DFT results

β-gallia, substitutional carbon impurity at the oxygen site (CO), O site type: 4 × Ga at mean 2.01 Å, spin polarization 1 μB at q = -1 and 0 μB at q = -2, metastable minimum used for q = -1 | DD-r2SCAN (remark: the host also self-traps holes; such values missed their lab check) | vertical photoluminescence energy for hole capture at charge -2 2.99 eV | vertical optical ionization energy, hole to the valence band, initial charge state -1 5.36 eV
amorphous SiO2 with 4.1 OH per nm², reaction O-[C8H11O2Si]* + Ru(EtCp)2 → O-Ru(EtCp)* + [C8H11O2Si]EtCp (Ru(EtCp)2 = bis(ethylcyclopentadienyl)ruthenium) at a full inhibitor layer of trimethoxy(phenyl)silane (bound by SiPh(OMe)3 + H* → SiC8H11O2* + CH4O; 2.1 per nm²), 1.45 nm² cell | HSE06-D3(BJ)//r2SCAN+rVV10 (remark: not checked against measurements; one patch of a glass that a learned potential made; the separated products may be too high; the slab has a lower form) | reaction energy from the separated reactants to the separated products 3.67 eV
bare Si(100) p(2×2) surface with tilted dimers, Zn atom (in CH3Zn; bonded to C, and to Si of the surface) of reacted ZnMe2 (split into CH3Zn (on Si) and CH3 (on Si)), surface coverage 0.85 nm⁻² | r2SCAN on r2SCAN+rVV10 geometries (remark: other products may be lower) | net Bader charge of the zinc atom in the ground state 0.50 e | Bader charge on Zn in the core-hole state, including the charge of the hole 0.80 e | Bader electrons gained by the adsorbate upon core-hole creation (overestimates the charge transfer) 0.55
a-InGaZnO (In:Ga:Zn = 10:1:1), In atom (bonded to 5 O at 2.08 to 2.23 Å) (the higher in coupling of 2 such), no defects, quench #4 | r2SCAN with semicore states (remark: such values missed their lab check, which had only other elements; a learned potential made the glass) | C_Q (e²qQ/h) of ¹¹⁵In 310 MHz
wurtzite aluminium nitride, defect pair of interstitial hydrogen and a vacant nitrogen site (H_i–Va_N), charge -1, spin 1/2, about C1 symmetry, nucleus: N with 4 Al at 1.85 to 1.94 Å, 4.85 Å from the atom with the most spin | r2SCAN on HSE06 geometries | ¹⁴N nuclear quadrupole coupling constant -0.32 MHz | local spin population from Voronoi analysis 0.039 electrons
O vacancy in the vicinity of the a-InGaZn4O7/a-HfO2 interface, 1.8 Å into the amorphous InGaZn4O7 from interface 1, total charge +2, reaction: H in the O vacancy + H on a nearby anion → the vacancy + H2 | DFT-r2SCAN (remark: one path at one site in one model; the reactants have a lower arrangement; not checked against measurements) | energy barrier from the initial state to the transition state 0.95 eV | reaction energy 0.82 eV
interstitial O in amorphous In-Ga-Zn-O with an In:Ga:Zn atomic ratio of 2:1:1, at a site where it rests at charge 0 as a peroxide ion, with O bonded to Zn at 2.09 Å, Zn at 2.13 Å, In at 2.36 Å, and O bonded to Ga at 1.95 Å, Zn at 2.08 Å, In at 2.36 Å, Fermi level at the conduction band minimum, against ½O2 | HISS (remark: a learned potential made the glass; not checked against measurements, and a related check on crystals missed; a single hole may be bound too weakly; one site in one model; includes a lasting rearrangement of the glass) | energy of formation for charge state -1 -0.07 eV
wurtzite beryllium monoxide, substitutional ruthenium impurity at the beryllium site (RuBe) | r2SCAN with HSE06 band edges (remark: a further charge may be stable; the carriers may be the host's own; a charge may not be stable) | highest stable charge q 3 e
cubic scandium trialuminide in Pm-3m, #221, interstitial hydrogen (H_i), another low-energy configuration, H with 6 neighboring Al, 2.04 Å from the closest Al site of the perfect crystal | RPBE on rescaled r2SCAN geometries (remark: not checked against measurements) | ZPE-uncorrected site energy measured from the r2SCAN-preferred hydrogen site (coordination of 2 Al and 2 Sc) 0.29 eV
W (110), bare, benzoic acid adsorbed, slab cell with a surface area of 1.13 nm² | optB88-vdW//r2SCAN+rVV10 (remark: not checked against measurements) | molecular ΔE_ads (negative for binding) -3.42 eV
Mo (110), bare, reaction [C5H7O2]* + MoCl5 → Cl* + [C5H7O2]MoCl4* at a full inhibitor layer of acetylacetone (enol) (bound by Hacac → C5H7O2* + ½ H2; 3.3 per nm²), 1.54 nm² surface unit cell, gas-phase pressure of 10 Pa | transition-state theory on rev-vdW-DF2//r2SCAN+rVV10 (remark: not checked against measurements; each molecule is taken to wait as the bound ion; from a constrained structure, not a true saddle; with estimated vibrations) | log10(k_rev/s⁻¹) at 400 °C 4.5
amorphous In-Ga-Zn oxide (In:Ga:Zn = 2:2:1), O atom (neighbours Ga at 1.84 Å (which has 4 O), In at 2.11 Å (5 O), In at 2.16 Å (5 O)), defect-free, quenched sample 4 | LAK ΔSCF on r2SCAN geometries (remark: not checked against measurements; a learned potential made the glass) | XPS chemical shift ΔE_b of the O 1s level relative to its mean in the defect-free film -0.10 eV